amorphous indium gallium zinc oxide with an atomic ratio of In:Ga:Zn = 1:2:1, In atom (with a share of the trapped electrons; neighbours O at 2.10, 2.10, 2.44 and 2.47 Å; nearest metal Ga at 2.66 Å; 1.86 Å from the defect) at an O vacancy (charge 0; the missing O was bonded to 1 In and 2 Ga; nearest metals Ga at 1.6 Å, In at 1.9 Å, Ga at 2.4 Å, Zn at 2.8 Å and In at 3.6 Å) / LAK ΔSCF on r2SCAN geometries (remark: not checked against measurements; a learned potential made the glass) / core-electron binding energy shift ΔCEBE of In 3d from the In mean in the defect-free film: -0.13 eV
the reaction SiBr3Cl* → SiBr2Cl* + Br* on Si-terminated hexagonal MoSi2(10-11) / harmonic transition-state theory on rev-vdW-DF2 (remark: this method missed its lab check on barriers; the surface itself rearranges) / log10(k1/s⁻¹), forward step, T = 200 °C: 7.0 / log10(k1/s⁻¹), forward step, T = 300 °C: 8.0 / log10(k1/s⁻¹), forward step, T = 400 °C: 8.7 / log10 kb (s⁻¹ per site, unit coverages) at 300 °C: -1.0 / base-10 logarithm of the reactive sticking coefficient at 300 °C: -4.8
tetragonal SrTiO3 in I4/mcm, Ru on Ti's site, net spin 3 μB at charge +1 and 2 μB at charge 0 / DFT-HSE06 (remark: depends on the cell's size; may include a distortion of the host itself; such values missed their lab check) / luminescence band width at 0 K for capture of a hole by the defect with charge 0: 0.55 eV
cubic OsSi (osmium monosilicide) in #221, unsupported Ø 0.56 nm nanowire with [111] axial orientation, made, periodic Os5Si5 cell of 10 atoms, current parallel to the wire, at 300 K / DFT-r2SCAN (remark: not checked against measurements; partly reconstructed from the ideal cut; magnetic here, unlike the bulk, perhaps spuriously; its moments gain little, and may vanish with more k-points) / ballistic conductance: 1.59 G₀ / area-normalized ballistic conductance: 0.493 ×10¹⁵ S/m² / specific ballistic conductance (G/A) divided by its bulk value: 1.05 / ratio of electrical conductivity to that of the bulk for a common constant relaxation time: 0.400 / percentage of ballistic conductance carried by majority-spin electrons: 36 %
the reaction NiCp2* → Ni(Cp)* + (Cp)* on Ni/Si-terminated NiSi(111) precovered with 5.2 CH3 per nm², 1.54 nm² cell / harmonic transition-state theory on rev-vdW-DF2 (remark: this method missed its lab check on clean surfaces' barriers; a lower path, on which other bonds change too, may exist; DFT didn't follow the whole path; the saddle is mainly another motion than the bond's breaking; may be too fast, as any rise to the separated fragments isn't counted) / log10(k1/s⁻¹), forward step, T = 200 °C: -5.4 / log10(k1/s⁻¹), forward step, T = 300 °C: -2.2 / log10(k1/s⁻¹), forward step, T = 400 °C: 0.0 / log10 of the reactive sticking coefficient at 300 °C, neglecting site blocking by the layer: -17.3
reaction Ir(MeCp)(cod)* → Ir(cyclo[C(CH2)CHCHCHCH])(cod)* + H* on Ir(111) precovered with 5.6 CO per nm², 1.61 nm² cell, cod: 1,5-cyclooctadiene / harmonic transition-state theory on RPBE//rev-vdW-DF2 (remark: any barrier to entering the layer is left out; may be too fast, as any rise to the separated fragments isn't counted) / log10 of the reactive sticking coefficient at 300 °C, neglecting site blocking by the layer: -22.1
In-Zn-O in the amorphous phase (In:Zn at. ratio 2:1), In atom (bonded to 6 O at 2.09 to 2.55 Å), quenched, defect-free, sample ID 7 / DFT-r2SCAN (remark: such values missed their lab check, which had only other elements; a learned potential made the glass; the sign means little, as η is near 1) / C_Q (e²qQ/h) of ¹¹⁵In: -163 MHz / η (EFG): 0.91
AlEt3 adsorbed on hydroxylated bixbyite In2O3(111), with 3.4 bridging OH per nm², coverage 0.56 per nm², reacted: split into AlC4H10 (on O) and C2H5 (on O), 1 Al-C bond opened / RPBE-D3//r2SCAN+rVV10 (remark: not checked against measurements; electrons probably enter the slab's conduction band, so it's sensitive to the cell and method; counts from the monomer, though the vapour can be largely dimers; other products may be lower) / E_ads for reactive adsorption from the gas phase (negative if exothermic): -2.84 eV
Ga-Zn-O in the amorphous phase (Ga:Zn at. ratio 5:1), O atom (bonded to 3 Ga; 2.92 Å from the defect) at interstitial H (charge -1; as H on metal; nearest metals Ga at 1.7 Å, Zn at 1.7 Å, Ga at 3.0 Å, Ga at 3.1 Å and Ga at 3.2 Å) / HSE06 on r2SCAN geometries (remark: such values missed their lab check; a learned potential made the glass; usually not the lowest form at this charge; includes a lasting rearrangement of the glass) / NQCC C_Q for ¹⁷O: 5.80 MHz
monoclinic zirconium dioxide, (Ta_Zr–Mg_Zr) defect complex, charge 0, spin 1/2, about C1 symmetry, nucleus: O with 3 Zr at 2.06 to 2.22 Å, 2.64 Å from the atom with the most spin / r2SCAN on HSE06 geometries (remark: this charge is never the stable one) / ¹⁷O quadrupolar coupling constant CQ: -1.61 MHz / spin-up minus spin-down electron count in the atom's Voronoi cell: 0.080 electrons
Mo(cyclo[CCHCHCHCH])* → Mo* + cyclo[CCHCHCHCH]* on Si-terminated Mo5Si3(110) / harmonic transition-state theory on r2SCAN+rVV10//rev-vdW-DF2 (remark: the same calculation in rev-vdW-DF2 missed its lab check on barriers; a much lower path may exist; DFT didn't follow the whole path) / log10(k1/s⁻¹), forward step, T = 200 °C: -18.1 / log10(k1/s⁻¹), forward step, T = 300 °C: -12.7 / log10(k1/s⁻¹), forward step, T = 400 °C: -8.9 / log10 kb (s⁻¹ per site, unit coverages) at 300 °C: 1.8
amorphous Ga2O3, Ga atom (bonded to 5 O; 3.75 Å from the defect) at an O vacancy (charge +2; the missing O was bonded to 3 Ga; nearest metals Ga at 2.0 Å, Ga at 2.2 Å, Ga at 2.6 Å, Ga at 3.1 Å and Ga at 3.4 Å) / DFT-r2SCAN (remark: such values missed their lab check; a learned potential made the glass) / nuclear quadrupole coupling constant C_Q of ⁷¹Ga: -19.9 MHz / η (EFG): 0.70
pristine aluminum (111) substrate, O atom (bonded to C and Al, and to Al of the surface) of intact adsorbed AlMe2(OiPr), areal coverage of 0.91 per square nanometer / r2SCAN ΔSCF on r2SCAN+rVV10 geometries (remark: its lab check passed, but had no case like this) / O 1s binding energy (referenced to the Fermi level, calibrated to one measured line): 532.20 eV
isolated Ag adatom at a close-packed step edge of Ta(110) / transition-state theory on PBEsol (remark: the same calculation in r2SCAN+rVV10 missed its lab check on barriers; the search for paths was incomplete) / hop-over (roll-over) step-descent rate per path at 25 °C: 2400 s⁻¹ / hop-over (roll-over) step-descent rate per path at 100 °C: 130000 s⁻¹ / hop-over (roll-over) step-descent rate per path at 250 °C: 1.3e+07 s⁻¹ / hop-over (roll-over) step-descent rate per path at 400 °C: 1.7e+08 s⁻¹
a-SiO2 (4.1 OH/nm²), gain peak (mostly the O-H stretch of weakly hydrogen-bonded OH bonded to Si) in the infrared difference spectrum (after less before, reacting groups only, field normal to the surface, 20 cm-1 line width) of the step O-H* + O-Si(nPr)Cl2* → (O)2Si(nPr)Cl* + HCl (earlier: Si(nPr)Cl3 binds at O-H and loses Cl as HCl), supercell cross-section 1.5 nm² / r2SCAN+rVV10 (remark: not checked against measurements; one small patch, and a learned potential made the glass; the product may have lower forms) / increase in infrared intensity per cell (equivalent single line of the same height): 68 km/mol
carbon-depositing step COH* → OH* + C* on the (100) face of rhodium / RPBE//rev-vdW-DF2 (remark: not checked against measurements) / reaction energy for separately adsorbed reactants and products: -0.27 eV